the aqueous cleavage of the Si-N bond of Si(NH2)3-NHSi(CH3)3 (a cluster model of SiCN) by H3PO4, 3 further explicit waters, etchant at 1 mol/L, associative path by ωB97M-V/SMD//B3LYP-D4 (remark: this method missed its lab check) => ΔG of adduct intermediate IM4 with respect to the separate reactants at 25 °C -59.6 kJ mol⁻¹, ΔG(TS5) vs. separated reactants (H transfer, 25 °C) -51.1 kJ mol⁻¹, Gibbs free energy of the fifth intermediate (adduct) relative to the separated reactants at 25 °C -54.3 kJ mol⁻¹, Gibbs energy of the sixth transition state relative to the separated reactants (Si-O forms, 25 °C) -26.8 kJ/mol, Gibbs free energy of intermediate 6 (adduct) relative to the separated reactants at 25 °C -88.1 kJ mol⁻¹, Gibbs energy of the seventh transition state relative to the separated reactants (H transfer, 25 °C) -51.8 kJ/mol
water attack on the SiN_x model cluster Si(NH₂)₂F-NHSiH₃ in the aqueous phase with rupture of the Si–N bond, associative pathway in pure water, 2 extra explicit H2O by ωB97M-V/SMD//B3LYP-D4 (remark: this method missed its lab check) => ΔG of adduct intermediate IM4 with respect to the separate reactants at 25 °C 11.3 kJ mol⁻¹, Gibbs free energy at 25 °C of the fifth transition structure (breaking Si–N bond) referenced to the infinitely separated reactants 30.6 kJ mol⁻¹, G_rel of the product complex (25 °C, reference: infinitely separated reactants) -64.8 kJ mol⁻¹
attack of H₃PO₄(aq) that breaks the Si–N bond of Si(NH₂)F₂-NH₂ (a cluster representing silicon nitride), 3 additional explicit water molecules, 1 M etchant, associative mechanism by ωB97M-V/C-PCM//B3LYP-D4 (remark: this method missed its lab check) => ΔG of adduct intermediate IM4 with respect to the separate reactants at 25 °C -49.6 kJ mol⁻¹, Gibbs free energy of TS4 (Si–O bond formation) relative to the separated reactants at 25 °C -29.6 kJ mol⁻¹, Gibbs free energy of the fifth intermediate (adduct) relative to the separated reactants at 25 °C -68.1 kJ mol⁻¹, Gibbs free energy of intermediate 6 (adduct) relative to the separated reactants at 25 °C -96.5 kJ mol⁻¹, TS6 Gibbs energy vs. free reactants (Si-N bond rupture, 25 °C) -36.8 kJ mol⁻¹, G_rel of the product complex (25 °C, reference: infinitely separated reactants) -98.4 kJ mol⁻¹
aqueous cleavage of the Si-O bond of Si(OSiH3)F2-OSiH3 (a cluster model of SiO2) by water (helped by NH4⁺), 3 additional explicit water molecules, 1 M etchant, associative mechanism by PBE0-D3(BJ)/SMD//B3LYP-D4 (remark: this method missed its lab check) => ΔG of adduct intermediate IM4 with respect to the separate reactants at 25 °C 54.0 kJ mol⁻¹, free energy of the Si–O bond-breaking transition state TS4 relative to the isolated reactants at 25 °C 58.3 kJ mol⁻¹, G_rel of the product complex (25 °C, reference: infinitely separated reactants) 35.2 kJ mol⁻¹
water attack on the SiN_x model cluster Si(NH₂)₃-NHSi(OH)₃ in the aqueous phase with rupture of the Si–N bond, associative pathway in pure water, 3 extra explicit H2O by LC-ωPBE-D3(BJ)/SMD//B3LYP-D4 (remark: this method missed its lab check) => ΔG of adduct intermediate IM4 with respect to the separate reactants at 25 °C 1.6 kJ mol⁻¹, Gibbs free energy at 25 °C of the fifth transition structure (breaking Si–N bond) referenced to the infinitely separated reactants 28.9 kJ mol⁻¹, G_rel of the product complex (25 °C, reference: infinitely separated reactants) -71.6 kJ mol⁻¹
the aqueous cleavage of the Si-O bond of SiF3-OSiH3 (a cluster model of SiO2) by water (helped by NH3), 3 further explicit waters, etchant at 1 mol/L, associative path by ωB97M-V/C-PCM//B3LYP-D4 (remark: this method missed its lab check) => ΔG of adduct intermediate IM4 with respect to the separate reactants at 25 °C 9.6 kJ mol⁻¹, G_rel of the product complex (25 °C, reference: infinitely separated reactants) -22.9 kJ mol⁻¹
aqueous Ge-O scission with HF as the etching species (Ge(OH)₂F-OGe(OH)₃ cluster for GeO₂), 3 additional explicit water molecules, 1 M etchant, associative mechanism by PBE0-D3(BJ)/SMD//B3LYP-D4 (remark: this method missed its lab check) => ΔG of adduct intermediate IM4 with respect to the separate reactants at 25 °C 22.1 kJ mol⁻¹, Gibbs free energy of the fifth intermediate (adduct) relative to the separated reactants at 25 °C 24.0 kJ mol⁻¹, TS6 Gibbs energy vs. free reactants (Ge-O bond rupture, 25 °C) 25.0 kJ mol⁻¹, G_rel of the product complex (25 °C, reference: infinitely separated reactants) 3.0 kJ mol⁻¹
the aqueous cleavage of the Si-N bond of SiH2(NH2)-NHSiH3 (a cluster model of hydrogen-rich nitride or polysilazane) by HF with H3O⁺, 3 further explicit waters, etchant at 1 mol/L, its parts already together, associative path by ωB97M-V/C-PCM//B3LYP-D4 (remark: this method missed its lab check) => ΔG of adduct intermediate IM4 with respect to the separate reactants at 25 °C -88.5 kJ mol⁻¹, G_rel of the product complex (25 °C, reference: infinitely separated reactants) -120.6 kJ mol⁻¹
the aqueous cleavage of the Y-O bond of Y(OH)2(H2O)-OY(OH)2(H2O) (a cluster model of Y2O3) by H3PO4, 3 further explicit waters, etchant at 1 mol/L, a path on which the metal first binds the new group by r2SCAN-D4/SMD//B3LYP-D4 (remark: this method missed its lab check; includes the metal's uptake of water; the metal may hold too few waters; forms with a further bridge, which can be much lower, were left out) => Gibbs energy of the fourth intermediate relative to the separated reactants (with the bond whole and a new group other than water on the metal, 25 °C) -165.3 kJ/mol, Gibbs free energy at 25 °C of the fifth transition structure (breaking Y–O bond) referenced to the infinitely separated reactants -119.2 kJ mol⁻¹, G_rel of the product complex (25 °C, reference: infinitely separated reactants) -124.6 kJ mol⁻¹
the aqueous oxidation of the Si-H bond of Si(NH2)3-H (a cluster model of hydrogen-rich nitride or polysilazane) by H2O2, 3 further explicit waters, etchant at 1 mol/L, multistep oxidation by LC-ωPBE-D3(BJ)/SMD//B3LYP-D4 (remark: this method missed its lab check) => ΔG of adduct intermediate IM4 with respect to the separate reactants at 25 °C -25.1 kJ mol⁻¹, Gibbs energy of the fifth transition state relative to the separated reactants (H-O forms, Si-H breaks, O-O breaks and H transfer, 25 °C) 44.9 kJ/mol, G_rel of the product complex (25 °C, reference: infinitely separated reactants) -468.2 kJ mol⁻¹
water attack facilitated by NH₃(aq) on the SiN_x model cluster Si(NH₂)₂F-NHSiH₃ with rupture of the Si–N bond, 3 additional explicit water molecules, 1 M etchant, associative mechanism by LC-ωPBE-D3(BJ)/SMD//B3LYP-D4 (remark: this method missed its lab check) => ΔG of adduct intermediate IM4 with respect to the separate reactants at 25 °C 9.8 kJ mol⁻¹, Gibbs free energy at 25 °C of the fifth transition structure (breaking Si–N bond) referenced to the infinitely separated reactants 28.3 kJ mol⁻¹, G_rel of the product complex (25 °C, reference: infinitely separated reactants) -42.1 kJ mol⁻¹
aqueous cleavage of the Sn-O bond of Sn(CH3)(OH)2-OSn(OH)2CH3 (a cluster model of a tin-oxo resist) by two HF, microsolvated by 3 additional H2O, c(preassociated etchant) = 1 mol/L, entering ligand first adds to the metal center by ωB97M-V/SMD//B3LYP-D4 (remark: this method missed its lab check; includes the metal's uptake of water; the metal may hold too few waters; forms with a further bridge, which can be much lower, were left out) => Gibbs energy of the fourth intermediate relative to the separated reactants (with the bond whole and a new group other than water on the metal, 25 °C) -66.4 kJ/mol, Gibbs free energy at 25 °C of the fifth transition structure (breaking Sn–O bond) referenced to the infinitely separated reactants -37.7 kJ mol⁻¹, G_rel of the product complex (25 °C, reference: infinitely separated reactants) -47.7 kJ mol⁻¹